{"formula": "Ta2Li", "sg": "P21/m", "case": "at 15 GPa", "xc": "r2SCAN", "unit-cell parameter a [Å]": 2.624, "length of lattice vector b [Å]": 4.585, "c [Å]": 7.665, "density ρ [g/cc]": 13.30, "mean NN distance [Å]": 2.624, "min. Li–1NN distance [Å]": 2.624}
{"formula": "MgZrAu2", "sg": "P63/mmc", "xc": "r2SCAN", "N(E) within ~0.2 eV of EF [states/eV per atom]": 0.403}
{"formula": "HfTaRh6", "sg": "P4/mmm", "xc": "BEEF-vdW", "heat of formation [eV/atom]": -0.68}
{"formula": "In2La2O2Se3S", "sg": "Pmc2_1, #26", "xc": "TASK", "orientationally averaged effective hole mass (harmonic average) [m₀]": 1.281}
{"formula": "LaBa", "sg": "P-6m2, #187", "case": "on the lattice of BaSr", "xc": "LDA", "N(E) within ~0.2 eV of EF [states/eV per atom]": 2.116, "Fermi velocity averaged over the Fermi surface [10⁵ m/s]": 1.923}
{"formula": "SnPtPd2", "sg": "P4/mmm, #123", "case": "-4.5% biaxial strain in the (001) plane", "xc": "rVV10", "N(E) within ~0.2 eV of EF [states/eV per atom]": 0.220, "Fermi velocity averaged over the Fermi surface [10⁵ m/s]": 3.156, "ΔE vs. the undeformed cell [meV/atom]": 51.01, "average of the two in-plane principal stresses (tension taken as positive) [GPa]": -11.84}
{"formula": "SrCa2I6", "sg": "P-62m, #189", "xc": "PBEsol", "heat of formation [eV/atom]": -1.76}
{"formula": "AgCd2Fe", "sg": "P4/mmm, #123", "case": "+2% biaxial strain in the (001) plane", "xc": "MACE-MPA-0 (machine-learned potential)", "lowest zone-center optical phonon frequency (negative if imaginary) [1/cm]": 69.78}
{"formula": "Cu4AuZr", "sg": "F-43m, #216", "xc": "HISS", "N(E) within ~0.2 eV of EF [states/eV per atom]": 0.391}
{"formula": "Na3BrF2", "sg": "P-3m1", "xc": "r2SCAN", "lowest zone-center optical phonon frequency (negative if imaginary) [1/cm]": 88.35}
{"formula": "LiHf", "sg": "P4/nmm, #129", "xc": "HSE06", "remark": "doubtful", "Fermi velocity averaged over the Fermi surface [10⁵ m/s]": 3.710}
{"formula": "SnNi3N", "sg": "Pm-3m, #221", "case": "-1.5% biaxial strain in the (111) plane", "xc": "PBEsol", "average volume per atom [A^3/atom]": 11.3}
{"formula": "CdSc2O4", "sg": "R3m, #160", "xc": "HSE06", "calculated band gap [eV]": 3.73}
{"formula": "LiRhCa2N", "sg": "P4/mmm, #123", "xc": "HSE06", "calculated band gap [eV]": 0.00}
{"formula": "ordered Ga0.5Al0.5P", "sg": "C2/m, #12", "case": "at 2 GPa", "xc": "PBEsol", "remark": "doubtful", "static dielectric constant ε0": 13.0}
{"formula": "SnSr2O2SeS", "sg": "Cm, #8", "xc": "r2SCAN", "heat of formation [eV/atom]": -2.12}
{"formula": "CdPb3SeTe3", "sg": "Amm2, #38", "xc": "LDA", "VRH shear modulus G [GPa]": 18.16, "Hill-averaged Young's modulus [GPa]": 46.22, "isotropic Poisson ratio (VRH)": 0.273, "polycrystalline longitudinal elastic wave velocity vl [km s⁻¹]": 2.662, "shear sound speed (polycrystalline) [km s⁻¹]": 1.488, "Debye temperature from elastic constants [K]": 158.3}
{"formula": "GeSi3", "sg": "Pmma", "xc": "PBEsol", "average volume per atom [A^3/atom]": 20.6}
{"formula": "CdRbSbBr6", "sg": "P312, #149", "xc": "r2SCAN", "average high-frequency dielectric constant": 3.428, "static refractive index n(0) averaged over directions": 1.851, "refractive index difference ne − no": -0.209}
{"formula": "Al2In2As3N", "sg": "Amm2, #38", "xc": "PBEsol", "average volume per atom [A^3/atom]": 21.6}
{"formula": "ordered Cd0.25Hg0.5Zn0.25S0.75Se0.25", "sg": "Pm, #6", "xc": "Stillinger-Weber (force field)", "bulk modulus B0 [GPa]": 67}
{"formula": "Ni2SeO", "sg": "Fmmm", "xc": "PBEsol", "N(E) within ~0.4 eV of EF [states/eV per atom]": 0.771, "maximum zone-centre phonon frequency ω_max of the modelled cell [1/cm]": 437.9}
{"formula": "ordered HgS0.5Te0.5", "sg": "P3m1, #156", "xc": "GAM", "average volume per atom [A^3/atom]": 33.7}
{"formula": "Mg2SnGeAs2P2", "sg": "C2", "xc": "LDA", "remark": "doubtful: it includes the strain energy of another functional's geometry", "heat of formation [eV/atom]": -0.27}